DFT results

amorphous Ga-Zn oxide (Ga:Zn = 1:2), Zn atom (bonded to 4 O; 3.92 Å from the defect) at an O vacancy (charge +2; the missing O was bonded to 1 Ga and 3 Zn; nearest metals Zn at 2.1 Å, Zn at 2.3 Å, Zn at 2.5 Å, Ga at 3.1 Å and Zn at 3.3 Å) / LAK on r2SCAN geometries (remark: such values missed their lab check; a learned potential made the glass; includes a lasting rearrangement of the glass; the sign means little, as η is near 1) / ⁶⁷Zn quadrupole coupling C_Q (eQV_zz/h): -34.8 MHz
amorphous gallium zinc oxide with an atomic Ga:Zn ratio of 1:5, Zn atom (bonded to 4 O; 3.43 Å from the defect) at interstitial H (charge +1; as a hydroxyl; nearest metals Zn at 2.4 Å, Ga at 2.5 Å, Zn at 2.6 Å, Ga at 2.6 Å and Zn at 2.8 Å) / LAK on r2SCAN geometries (remark: such values missed their lab check; a learned potential made the glass) / ⁶⁷Zn quadrupole coupling C_Q (eQV_zz/h): -25.0 MHz
amorphous indium zinc oxide with an atomic In:Zn ratio of 1:2, Zn atom (bonded to 4 O; 2.88 Å from the defect) at an O vacancy holding one H (charge -1; as H on metal; the missing O was bonded to 2 In and 2 Zn; nearest metals Zn at 1.9 Å, In at 2.1 Å, Zn at 2.4 Å, In at 2.5 Å and Zn at 2.9 Å) / LAK on r2SCAN geometries (remark: such values missed their lab check; a learned potential made the glass; it may ionize in a larger cell; metals trap two of the electrons, and in HSE06 such forms are almost never as stable as charge +1; includes a lasting rearrangement of the glass) / ⁶⁷Zn quadrupole coupling C_Q (eQV_zz/h): 21.2 MHz